Simulation summary

At the GGA-PBE level, an Au atom occupying a Zn lattice site (Au<sub>Zn</sub>) in ZnTlGaO<sub>4</sub> in R3m (site fraction 1/4) (remark: doubtful: it includes the strain energy of another functional's geometry) shows an energy of substitution of 4.45 eV.
According to GGA-PBE, the (001) facet of ReSTe in F-43m (15.0 Å thin film) (remark: doubtful: it includes the strain energy of another functional's geometry) has a surface energy per unit area of 0.49 J m-2.
According to r2SCAN meta-GGA, ZrSn<sub>3</sub>AsTe<sub>7</sub> in Cm (distant pair) (remark: doubtful: it includes the strain energy of another functional's geometry) has a pair binding energy (negative = bound) of 0.480 eV.
At the DFT-LDA level, a neutral Cs vacancy in Cs3Y3N2 in P-62m (24-atom cell, from the pure elements) (remark: doubtful: it includes the strain energy of another functional's geometry) shows a formation energy of 0.11 eV.
At the r2SCAN meta-GGA level, the (11-20) surface of GaAl4P4As in R3m (7.8 Å film) shows an average nearest-neighbor distance ⟨d<sub>NN</sub>⟩ of 2.341 Å, a z<sub>max</sub> − z<sub>min</sub> of the slab's atomic positions of 6.551 Å and a minimum interatomic distance of 2.316 Å.
According to r2SCAN meta-GGA, a Si atom occupying a Ge lattice site (Si<sub>Ge</sub>) in orthorhombic palladium monogermanide (x_Si = 6.25%) has an a of 5.779 Å, a length of lattice vector b of 3.536 Å, a c-axis length of 6.286 Å, a ⟨d⟩ from the doped site to its 8 NNs of 2.615 Å and a ΔV/V (per-atom volumes) of -0.520 %.
According to PBE+D3(BJ), an atomically thin sheet of Pt₂SSeTe₂ in P3m1 (1 layer) has a cleaving energy of 0.85 J m-2.
According to SevenNet-l3i5 (machine-learned potential), a neutral vacancy on the C sublattice (V<sub>C</sub>) (site 1 of 3) in germanium carbide (GeC) in Imm2 (supercell size: 30 atoms, chemical potential limit: Ge-rich) has a formation energy of 0.32 eV.
At the r2SCAN meta-GGA level, HfTiVN<sub>3</sub> in Imm2 shows a net spin moment of 0.28 μ_B/atom.
According to PBE0@PBE, a film, in (110) orientation, of cesium chloride (CsCl) (about 8 Å thick, with thallium in place of the outermost cesium) has a calculated minimum direct energy gap of 4.493 eV.
At the GGA-PBE level, ScTaNb2Re2 in Imm2 shows a formation energy per atom of -0.14 eV/atom.
According to MACE-MPA-0 (machine-learned potential), the (10-10) facet of HfTi<sub>2</sub>C<sub>3</sub> in P-3m1 (10.9 Å thin film) has a surface energy per unit area of 3.69 J m-2.
In experiments on unstrained AgAlSe2 (chalcopyrite, I-42d), the band gap is 2.55 eV. At the PBE+D3(BJ) level, silver aluminum selenide (AgAlSe<sub>2</sub>) in I2<sub>1</sub>2<sub>1</sub>2<sub>1</sub> (at a (100) biaxial strain of -1.5%) shows a calculated largest energy gap near the Fermi level of 1.137 eV and a calculated energy of the lowest unoccupied state relative to the highest occupied state of 1.137 eV.
At the GGA-PBE level, RuNi<sub>2</sub>AgAl<sub>4</sub> in P4/mmm shows an electronic DOS in a window of about ±0.4 eV centered on the Fermi energy of 0.443 states/eV per atom.
At the SevenNet-l3i5 (machine-learned potential) level, ordered Sn<sub>0.25</sub>Ge<sub>0.375</sub>Si<sub>0.375</sub> in Cm shows a Voigt–Reuss–Hill shear modulus of 26.68 GPa, a Hill-averaged Young's modulus of 69.86 GPa, a VRH Poisson's ratio of 0.309 and a Vickers hardness (empirical model) of 4.028 GPa.
At the GGA-PBE level, Ca4Zr4S11O in P1 (remark: doubtful) shows a m<sub>e</sub>* of 0.54 mₑ.
According to vdW-DF2, In<sub>2</sub>HfSiO<sub>7</sub> in Cm (remark: doubtful) has a m<sub>h</sub>* (harmonic average over directions) of 2.857 mₑ.
At the revPBE level, a neutral Au vacancy in delta-AuSn in P63/mmc (32-atom cell, Au-rich) shows a formation energy of 0.59 eV.
According to DFT-LDA, the (11-20) facet of lithium bismuthate (LiBiO<sub>3</sub>) in R-3c (8.1 Å thin film) (remark: doubtful: it includes the strain energy of another functional's geometry) has a surface energy per unit area of 1.41 J m-2.
At the HSE06@PBE level, α-molybdenum trichloride shows a calculated energy gap of 1.60 eV.
According to GGA-PBEsol, a Bi atom occupying a Mg lattice site (Bi<sub>Mg</sub>) in clinopyroxene calcium magnesium metasilicate (site fraction 1/4) has a total magnetic moment per cell of 1 Bohr magnetons and a largest local spin magnetic moment μ<sub>spin</sub> of 0.302 Bohr magnetons.
According to GGA-PBE, the (111) facet of antifluorite magnesium silicide (18.3 Å thin film) has an E<sub>vac</sub> − E<sub>VBM</sub> of 3.23 eV.
According to PET-OMat-S (machine-learned potential), a neutral Sb self-interstitial (Sb<sub>i</sub>) in magnesium antimonide (Mg<sub>3</sub>Sb<sub>2</sub>) in C2/m (Mg-rich chemical potentials, 30 atoms per supercell, biaxial ε<sub>∥</sub> = -2% in (10-10)) has a formation energy of 2.73 eV.
At the rev-vdW-DF2 level, a 2D sheet of Sn<sub>3</sub>V<sub>2</sub>O<sub>8</sub> in C2 (2L) shows an E<sub>vac</sub> − E<sub>VBM</sub> of 5.81 eV.